Computed values

At the LDA level, VSn2NbSe8 (space group P2/m) (on the lattice of VSn2NbS8) shows a calculated energy band gap of 0.00 eV. At the r2SCAN level, In2MnF4 (space group I4/mmm) (remark: doubtful) shows a calculated energy band gap of 1.02 eV. According to WC, orthorhombic CoNiCu (space group Imm2) has a calculated energy band gap of 0.00 eV. According to LDA, Co3Pt (space group Pm-3m) (at 15 GPa) has a calculated energy band gap of 0.00 eV. According to HSE03, In4TeSeS2 (space group P3m1) (-1.5% biaxial strain in the (0001) plane) has a calculated energy band gap of 0.68 eV. According to PW91, trigonal YGaP2 (space group P3m1) (with the lattice vectors of InGaP2) has a calculated energy band gap of 0.59 eV. At the PBE+D3(BJ) level, monoclinic HfSn3S8 (space group C2/m) ((100) plane strained biaxially by +1.5%) shows a calculated energy band gap of 0.31 eV. At the r2SCAN+rVV10 level, Pt3NiCu8 (space group Pmmm) (+1.5% uniaxial strain along [100], other dimensions held) shows a calculated energy band gap of 0.00 eV.